Simulation summary

We ran PBEsol on a (110)-oriented film of MoMn₂Al (thickness t ≈ 8 Å) and found that its work function is 4.8 eV.
When Mn₂Fe₃Pd₃Ni₂ (space group P4mm) is calculated with PBEsol (remark: not the ground state), the lattice constant a is 2.683 Å and the lattice constant c is 17.61 Å.
We ran PBEsol on Ca₆La₃AlGa₂N₃ (space group C2/m) and found that its energy of formation is -0.7 eV/atom.
We ran LAK on TlSe-type InGaTe2 (space group I4/mcm) and found that its calculated widest gap near the Fermi level is 0.205 eV and its calculated gap between filled and empty levels is 0.205 eV.
When the neutral point defect V(Sn) (4-fold site) in BaSn₄Sb₂ (space group R-3m) (pure-element reservoirs, 28-atom supercell) is calculated with PET-OMat-S (machine-learned potential), the defect formation energy is 0.3 eV.
When MgSnPAs (space group Cc) is calculated with r2SCAN, the mean electron mass is 0.13 m_e.
We ran PET-OMat-S (machine-learned potential) on SrLa₃Zn₂ (space group P4/mmm) and found that its energy of formation is -0.2 eV/atom.
When V substituting for In in In2Si2O7 (space group C2/m) (1 in 6) is calculated with vdW-DF, the net spin moment of the cell is 2 μB and the largest spin moment on one atom is 1.843 μB.
When Cd4S3Se (space group R3m) is calculated with r2SCAN, the calculated widest gap near the Fermi level is 1.148 eV and the calculated gap between filled and empty levels is 1.148 eV.
When Cd₂Zn₃Hg₃S₂Te₆ (space group C2) is calculated with PBEsol, the energy of mixing from CdHg3STe3 and CdZn3STe3 in the Pmm2 structure is 2.273 meV/atom.
We ran r2SCAN on a neutral Cu vacancy in TiAgCu4 (space group F-43m) (24-atom cell) and found that its density of states within about 0.4 eV of the Fermi level is 0.573 states/eV per atom.
We ran HSE06 on the (100) surface plane of SrIr₂Ge₂ (space group I4/mmm) (slab thickness = 4.2 Å) (remark: doubtful) and found that its density of states within about 0.2 eV of the Fermi level is 0.407 states/eV per atom.
We ran PBEsol on Y₅NiSe₄ (space group I4/m) and found that its energy of formation is -1.6 eV/atom.
When the neutral point defect V(Y) (16-fold site) in Y₃RhSi₃ (space group P-1) (pure-element reservoirs, 28-atom supercell) is calculated with PET-OMat-S (machine-learned potential), the defect formation energy is 3.4 eV.
We ran HSE06 on the neutral point defect Ir(Na) in NaCaIrH₆ (space group F-43m) (pure-element reservoirs, 72-atom supercell) (remark: doubtful: it includes the strain energy of another functional's geometry) and found that its defect formation energy is 4.3 eV.
We ran HISS+SOC on the (100) surface plane of IrGe (space group Pnma) (slab thickness = 13.9 Å) (remark: doubtful: it includes the strain energy of another functional's geometry) and found that its surface energy is 2.4 J/m2.
We ran LAK on Sb substituting for Te in Cd3HgSe2Te2 (space group Cmm2) (1 in 8) (remark: doubtful: it includes the strain energy of another functional's geometry) and found that its substitution energy is 1.6 eV.
We ran evGW@r²SCAN on Na₂Nb₂Se₃S (space group P3m1) and found that its calculated widest gap near the Fermi level is 0.995 eV and its calculated gap between filled and empty levels is 0.995 eV.
We ran PBEsol on the (100) surface plane of AgCuAl₂Se₄ (space group I-42m) (slab thickness = 11.2 Å) and found that its calculated band gap is 0.5 eV.
When a neutral H interstitial in V6IrAl (space group Pm-3) (32-atom cell) is calculated with LAK, the density of states within about 0.4 eV of the Fermi level is 0.805 states/eV per atom.
When MoPt3Ni3 (space group P63/m) is calculated with SevenNet-l3i5 (machine-learned potential), the volume is 14 Å³/atom.
We ran r2SCAN on the (101) surface plane of ε-dititanium nitride (space group P4₂/mnm) (slab thickness = 5.1 Å) and found that its calculated band gap is 0.0 eV.
We ran LDA on Rb2LiCdF6 (space group Fm-3m) and found that its volume is 14 Å³/atom.
When the (11-20) surface plane of SrHOCl (space group P6₃mc) (slab thickness = 10.3 Å) is calculated with HSE06, the calculated smallest direct gap is 5.762 eV.